According to r2SCAN+U, Ba2LaWO6 (C2/m) has a net magnetization of 0.00 μ_B/atom. At the r2SCAN level, La3Au3Si2 (Cmcm) shows a R(450 nm) of 46 %, a R(550 nm) of 51 %, a R(633 nm) of 51 % and a R(650 nm) of 52 %. At the r2SCAN shifted to the HSE06 gap level, silver sulfite (P21/c) shows a refractive index at 589 nm nearly parallel to a* of 2.03, a 589 nm refractive index for polarization 3° off the c-axis of 2.14 and a refractive index at 589 nm for light polarized along b of 2.16. According to r2SCAN+rVV10, Li2SrSnBr6 (C2/c) has a principal EFG component Vzz at the Li site of 0.04 ×10²¹ V/m², a η of the EFG at Li of 0.70, an absolute value of the nuclear quadrupole coupling constant of lithium of 0.039 MHz, a Li NQR frequency ν_NQR (highest line) of 0.021 MHz, a principal EFG component Vzz at the Sr site of 1.66 ×10²¹ V/m² and a η of the EFG at Sr of 0.52. According to r2SCAN, ZrNi2Zn (P63/mmc) has an absorptive part of the interband relative permittivity at 3 eV of 13 and an absorptive part of the interband relative permittivity at 5 eV of 8.8. According to r2SCAN, Hf4PtGa3 (Pmm2) has a Fermi-level DOS including spin-orbit effects of 0.50 per eV per atom. According to r2SCAN+rVV10, Ba4SnTe5 (I4/mmm) has an average Bader charge of Ba of 1.40 e, an average Bader charge of Sn of 0.75 e and an average Bader charge of Te of -1.27 e. According to HSE06, rutile manganese(II) fluoride (P42/mnm) has a calculated direct band gap of 4.84 eV. In the lab, it shows a band gap of 9.0 eV (rutile). According to r2SCAN, Sr4NiGa3 (Pmm2) has a CIELAB lightness L* of 75, an a* (CIELAB colour) of 2, a b* value of 2 and a metric chroma C*ab of 3. At the HSE06 level, KTl2CdCl5 (Immm) shows a calculated direct band gap of 4.17 eV, a calculated band gap including spin-orbit coupling of 3.92 eV and a calculated SOC-corrected minimum direct gap of 4.04 eV. At the r2SCAN level, CaAc2RhO6 (P21/c) shows a VB effective density of states at 300 K of 4.2e+20 per cm³, an energy separation to the next valence band of the same spin of 0.00 eV and a depth of the opposite-spin valence-band top below the VBM of 0.22 eV. At the r2SCAN+rVV10 level, KMg2Cd2As3 (R-3m) shows a K 3p PDOS per atom integrated over occupied states of 6.0, a centroid of the occupied K 3p PDOS (E_VBM = 0) of -14.30 eV, a Cd 4d PDOS per atom integrated over occupied states of 10, a centroid of the occupied Cd 4d PDOS (E_VBM = 0) of -8.78 eV, an As 4s PDOS per atom integrated over occupied states of 1.8 and a centroid of the occupied As 4s PDOS (E_VBM = 0) of -10.77 eV. At the r2SCAN+rVV10 level, CH7CuN9 (C2/c) shows a bulk-to-shear modulus ratio of 2.27, a longitudinal speed of sound of 4.70 km/s, a transverse sound velocity of 2.48 km/s, an average elastic wave velocity vm of 2.77 km/s, a Debye temperature θD of 398 K and a κ_min of 1.3 W/m·K. According to r2SCAN, Ta7Nb3 (P21/m) has a DOS at EF of 1.24 per eV per atom. At the HSE06 level, Lu(TeO3)F (P21/m) shows a calculated direct band gap of 4.57 eV, a calculated band gap including spin-orbit coupling of 4.47 eV and a calculated SOC-corrected minimum direct gap of 4.56 eV. According to r2SCAN+rVV10, Y6IrBi2 (P-62m) has an average Bader volume of Y of 19.9 Å³, an average Bader volume of Ir of 43.2 Å³ and an average Bader volume of Bi of 44.5 Å³. According to r2SCAN, Sr2Mg6Au3 (P-62m) has a principal EFG component Vzz at the Sr site of -1.23 ×10²¹ V/m², a η of the EFG at Sr of 0.00, an absolute value of the nuclear quadrupole coupling constant of strontium of 9.10 MHz and a Sr NQR frequency ν_NQR (highest line) of 1.52 MHz. According to r2SCAN, Ti2RuGa3 (P63/mmc) has a Drude plasma frequency of 2.06 eV, an rms electron group velocity at EF of 2.36 ×10⁵ m/s, a ρ0λ product of 29.8 ×10⁻¹⁶ Ω m², a lowest free-carrier plasma energy of 1.52 eV, a plasma frequency along the direction where it is highest of 2.84 eV and a product of resistivity and electron mean free path along the most favourable axis of 17.4 ×10⁻¹⁶ Ω m². At the r2SCAN level, Y2PtGe6 (Amm2) shows a Drude plasma frequency of 4.10 eV, an rms electron group velocity at EF of 7.61 ×10⁵ m/s, a ρ0λ product of 23.8 ×10⁻¹⁶ Ω m², a lowest free-carrier plasma energy of 2.41 eV, a plasma frequency along the direction where it is highest of 5.07 eV and a product of resistivity and electron mean free path along the most favourable axis of 16.1 ×10⁻¹⁶ Ω m². At the r2SCAN+rVV10 level, Tl2PaI4Br2 (C2/m) shows a Pa atomic magnetic moment μ(Pa) of 0.97 Bohr magnetons. According to r2SCAN shifted to the HSE06 gap, Tutton salt Rb2Cu(SO4)2·6H2O has a long-wavelength limit of the optical refractive index n∞ of 1.47, a clamped-ion dielectric permittivity ε(∞) of 2.16, an optical constant n at 589 nm of 1.48, a zero-frequency electronic birefringence Δn(0) of 0.008, a birefringence at a wavelength of 589 nm of 0.008 and a Vd of 98. In the lab, it shows a refractive index of 1.4885 (single crystal, at 589 nm, least principal value) and a size of the birefringence of 0.015 (monoclinic Tutton's salt, single crystal, at 589 nm). According to r2SCAN, SrRhZnSn2 (P4/nmm) has a volume-specific absorption cross-section σ_abs/V of a small sphere in H₂O (400–700 nm) of 22 μm²/μm³ and a volume-specific absorption cross-section σ_abs/V of a small sphere in H₂O (700–1350 nm) of 6.9 μm²/μm³. At the r2SCAN+rVV10 level, CaBi2O4 (R-3m) shows a cell volume per atom of 18.1 Å³ per atom. At the r2SCAN level, SrLaPt2 (P21/m) shows a volume-specific absorption cross-section σ_abs/V of a small sphere in H₂O (400–700 nm) of 12 μm²/μm³ and a volume-specific absorption cross-section σ_abs/V of a small sphere in H₂O (700–1350 nm) of 8.2 μm²/μm³. At the HSE06 level, LiAcOS (P4/nmm) shows a calculated direct band gap of 4.19 eV, a calculated band gap including spin-orbit coupling of 4.09 eV and a calculated SOC-corrected minimum direct gap of 4.09 eV. At the r2SCAN level, FrUSbO6 (Imma) shows a cell volume per atom of 17.4 Å³ per atom. According to r2SCAN, full-Heusler Ni2NbSn has a Sn 5p PDOS per atom integrated over occupied states of 3.1 and a DOS-weighted average of E − EF over occupied Sn 5p states of -4.58 eV. At the r2SCAN level, LaMgPd2Zn2 (P-3m1) shows a principal EFG component Vzz at the Zn site of 5.65 ×10²¹ V/m², a η of the EFG at Zn of 0.00, an absolute value of the nuclear quadrupole coupling constant of zinc of 16.7 MHz and a Zn NQR frequency ν_NQR (highest line) of 5.00 MHz. At the r2SCAN level, Bi3Ni18AsS16 (I4/mmm) shows a CIELAB lightness L* of 79, an a* (CIELAB colour) of 0.00, a b* value of 9 and a metric chroma C*ab of 9. At the r2SCAN level, pentabismuth heptaoxide nitrate (P21/c) shows an E_hull of 0.0 meV per atom, a cohesive energy per atom of 3.91 eV per atom, a crystal density of 7.60 g/cm^3 and an energy of formation including the spin-orbit interaction of -0.987 eV per atom. According to r2SCAN, Ti5Co6Al (Immm) has a DOS at EF of 0.42 per eV per atom. According to r2SCAN, palladium diselenide (Pnnm) has a CIELAB lightness L* of 75, an a* (CIELAB colour) of -1, a b* value of 8 and a metric chroma C*ab of 8.